DFT results

Rb₂NiCl₅ (I4mm, tetragonal) / HSE06 hybrid DFT / highest spin moment of any atom: 0.965 μB
FeSO₄ (Pmn2₁, orthorhombic) / r2SCAN meta-GGA (remark: not the ground state) / highest spin moment of any atom: 3.556 μB; vs experimental value: FeSO4 (CrVO4 type, Cmcm): ordered moment = 4.1 μB (for Fe)
O′3-type Na₃SbCo₂O₆, (010) surface, 13.6 Å thick layer / DFT (PBEsol) / highest spin moment of any atom: 2.550 μB
TlNiGaF₆ (P312, trigonal) / SOGGA / highest spin moment of any atom: 1.671 μB
KVCl₆ (F4̄3m, cubic), neutral vacant K site (Va_K), periodic cell with 32 atoms / r²SCAN-L / highest spin moment of any atom: 0.049 μB
Sc₂MnNiO₆ (P2₁/c, monoclinic) / vdW-DF2 (remark: not the ground state) / highest spin moment of any atom: 2.727 μB
MnBi₂S₄ (C2/m, monoclinic) / r²SCAN+rVV10 (remark: not the ground state) / highest spin moment of any atom: 4.481 μB
ordered In₀.₈Ga₀.₂As (Cm, monoclinic), neutral vacant In site (Va_In) (site 4 of 4), periodic cell with 30 atoms / MS1 / highest spin moment of any atom: 0.229 μB
Hf₂TiVO₈ (Pmmm, orthorhombic) / r2SCAN meta-GGA / highest spin moment of any atom: 0.896 μB
rutile VO₂, (101) surface, 4.8 Å thick layer / HSEsol / highest spin moment of any atom: 0.875 μB
AgCoF₄ (Cmmm, orthorhombic), (010) surface, 10.9 Å thick layer / PBEsol+U (remark: not the ground state) / highest spin moment of any atom: 3.165 μB
CaB₂S₄ (Cc, monoclinic), neutral B-on-S antisite defect (B_S) (site 2 of 4), periodic cell with 42 atoms / DFT (PBEsol) (remark: doubtful: the result may have an error that comes from the set-up or the analysis) / highest spin moment of any atom: 0.207 μB